Within PBEsol on HSE06 geometries, scandium on the aluminum site paired with boron on the aluminum site in AlN (charge -1, spin 1/2, about C1 symmetry, nucleus: Al with 4 N at 1.82 to 1.90 Å, 3.25 Å from the atom with the most spin) (remark: the isotropic part lacks core polarization) is found to have an isotropic ²⁷Al hyperfine coupling a of 60.8 MHz and an axial ²⁷Al hyperfine coupling b (A∥ = a + 2b) of 1.39 MHz.
Within RPBE on r²SCAN geometries, Na solute in cubic HfC (#225) (element-rich limits at μ<sub>i</sub> = μ<sub>i</sub>(pure element) or where a vacancy formation energy reaches zero, other compounds neglected) (remark: not checked against measurements) is found to have an equilibrium activation energy of diffusion as an interstitial, from its most stable site (Hf-rich) of 3.77 eV and an equilibrium activation energy of diffusion as an interstitial, from its most stable site (C-rich) of 4.89 eV.
An O atom (bonded to 2 In and 2 Ga; 2.87 Å from the defect) at an O vacancy holding one H (charge -1; as H on metal; the missing O was bonded to 1 In, 1 Ga and 2 Zn; nearest metals Ga at 1.8 Å, Zn at 1.8 Å, In at 2.4 Å, Zn at 2.4 Å and Ga at 2.6 Å) in non-crystalline In–Ga–Zn oxide with [In]:[Ga]:[Zn] = 3:2:1 was studied in r2SCAN (remark: such values missed their lab check; a learned potential made the glass; it may ionize in a larger cell; metals trap two of the electrons, and in HSE06 such forms are almost never as stable as charge +1), where its quadrupole coupling C_Q of ¹⁷O equals -3.82 MHz and its field-gradient asymmetry η equals 0.09.
the reaction Ru(dmbd)(CO)3* → Ru(dmbd)(CO)2* + CO* on Al-terminated RuAl(100) precovered with 1.9 CH3CH(CH2)CH3 per nm² (1.61 nm² cell, dmbd: 2,3-dimethylbutadiene) was studied in harmonic transition-state theory on optB88-vdW//rev-vdW-DF2 (remark: the same calculation in rev-vdW-DF2 missed its lab check on clean surfaces' barriers; the saddle has no imaginary mode on a rigid slab; may be too fast, as any rise to the separated fragments isn't counted), where its log10 of the forward rate constant in s⁻¹ (200 °C) equals 6.4, its log10 of the forward rate constant in s⁻¹ (300 °C) equals 7.5 and its log10 of the forward rate constant in s⁻¹ (400 °C) equals 8.3.
Co on Ti's site in anatase TiO2 (I41/amd) (charge -2, spin 3/2, about C2 symmetry, nucleus: Co with 6 O at 2.02 to 2.13 Å, part of the defect and with the most spin) was studied in r²SCAN on HSE06 geometries (remark: transition-metal guests' couplings missed their lab check; the orbital term is left out, and may be large; in a test radical the isotropic part was over 25% off the all-electron value), where its isotropic ⁵⁹Co hyperfine coupling a equals -146 MHz and its axial ⁵⁹Co hyperfine coupling b (A∥ = a + 2b) equals 24.5 MHz.
Within B3LYP-D4/C-PCM, the third transition state in the aqueous cleavage of the Si-Si bond of Si(OH)-Si at a corner of a ten-atom cage cut from silicon and capped with H, as on a (111) face (a cluster model of silicon) by NH2O⁻ (3 further explicit waters, etchant at 1 mol/L, associative path; at this point: H transfer) is found to have a Si-Si distance (bond to the leaving group) of 4.126 Å and a magnitude of the imaginary frequency of 822 cm-1.
the reaction Hf(MeCp)2(NH2)* → Hf(MeCp)2* + NH2* on Hf/N-terminated HfN(100) was studied in r²SCAN+rVV10//rev-vdW-DF2 (remark: the same calculation in rev-vdW-DF2 missed its lab check), where its activation barrier from the adsorbed reactant equals 1.05 eV.
Within DD-RSH-CAM, carbon in an interstitial position in cubic ordered Mg<sub>0.125</sub>Zn<sub>0.875</sub>Se (#216) (ordered phase of the alloy) (remark: a lower state may be missing; this method missed its lab check) is found to have a transition level above valence band (+3/+2) of 0.52 eV, a transition level below conduction band (+3/+2) of 2.68 eV, a transition level above valence band (+2/+1) of 0.88 eV, a transition level below conduction band (+2/+1) of 2.32 eV, a transition level above valence band (+1/0) of 1.34 eV and a transition level below conduction band (+1/0) of 1.86 eV.